Calculated properties

We ran SCAN on VZrB4 (P6/mmm) (1 + 1 superlattice) and found that its calculated band-gap energy is 0.00 eV.
We ran vdW-DF3-opt2 on InHg2CsSe4 (I222) and found that its CBM effective mass is 0.26 m0.
In the lab, unstrained WO3 (phase not stated) shows a band gap of 2.8 eV (indirect, approximate). When tetragonal WO3 (P4/ncc) (+2% biaxial strain in the (001) plane) is calculated with DFT-r2SCAN (remark: doubtful: the cell's symmetry or starting geometry may have kept it from a lower structure), the calculated band-gap energy is 0.92 eV.
We ran DFT-PBEsol on ZnIr2Y (R3m) (remark: without LO-TO splitting) and found that its highest-frequency Γ mode without LO–TO splitting is 224 cm⁻¹.
We ran r²SCAN+rVV10 on HgMg3STe3 (Amm2) and found that its calculated band-gap energy is 0.94 eV.
We ran HSEsol on 2H-AlCuO2 and found that its calculated smallest valence-to-conduction band gap at the same k-point is 3.868 eV.
When ZnPb3STe3 (R3m) is calculated with PET-OMAD-S (machine-learned potential), the V/N is 28.5 A^3/atom.
We ran DFT-PBEsol on PdNaCsH2 (I4mm) (+1.5% biaxial strain in the (001) plane, other dimensions held) and found that its calculated band-gap energy is 0.40 eV.